Simulation summary

BaNbO3 in P6_3/mmc
functional: SevenNet-l3i5 (machine-learned potential)
Hill-averaged shear modulus G_H: 56.47 GPa
Hill Young's modulus E_H: 148.9 GPa
elastic modulus C11: 211.9 GPa
elastic modulus C12: 95.79 GPa
elastic modulus C13: 102.9 GPa
elastic modulus C33: 203.9 GPa

Mo2VReS8 in Imm2
functional: rVV10
Hill-averaged shear modulus G_H: 35.60 GPa
Hill Young's modulus E_H: 88.41 GPa
ν_H: 0.242

Ti2FeNi9 in P4/mmm
functional: PET-OMat-S (machine-learned potential)
Hill-averaged shear modulus G_H: 93.21 GPa
Hill Young's modulus E_H: 240.1 GPa
elastic modulus C11: 271.5 GPa
elastic modulus C12: 148.4 GPa
elastic modulus C13: 148.3 GPa
elastic modulus C33: 264.2 GPa

ScGaInAlN4 in Pm
functional: DFT (PBEsol)
Hill-averaged shear modulus G_H: 66.27 GPa
Hill Young's modulus E_H: 175.3 GPa
ν_H: 0.323
polycrystalline longitudinal sound velocity: 7.056 km/s
transverse elastic wave velocity in the polycrystal: 3.610 km/s

Ti3Co2Si3 in Cmcm
functional: PET-OMat-S (machine-learned potential)
Hill-averaged shear modulus G_H: 86.89 GPa
Hill Young's modulus E_H: 221.9 GPa
ν_H: 0.277
polycrystalline longitudinal sound velocity: 7.314 km/s
transverse elastic wave velocity in the polycrystal: 4.062 km/s
elastic-constant Debye temperature T_D: 563.9 K

CaAgSn2 in P4/nmm
functional: PET-MAD-S 1.6 (machine-learned potential)
Hill-averaged shear modulus G_H: 11.26 GPa
Hill Young's modulus E_H: 31.11 GPa
elastic modulus C11: 65.82 GPa
elastic modulus C12: 42.82 GPa
elastic modulus C13: 31.07 GPa
elastic modulus C33: 56.21 GPa

Fe3Pt2Ni3 in R3m
functional: EAM (force field)
Hill-averaged shear modulus G_H: 47.55 GPa
Hill Young's modulus E_H: 129.6 GPa
elastic modulus C11: 251.3 GPa
elastic modulus C12: 129.4 GPa
elastic modulus C13: 96.89 GPa
elastic modulus C33: 261.6 GPa

CsTlIn2Cl4 in P2/m, in the unit cell of RbTlIn2Cl4
functional: DFT (r2SCAN)
Hill-averaged shear modulus G_H: 5.60 GPa
Hill Young's modulus E_H: 15.63 GPa
ν_H: 0.395
polycrystalline longitudinal sound velocity: 2.713 km/s
transverse elastic wave velocity in the polycrystal: 1.131 km/s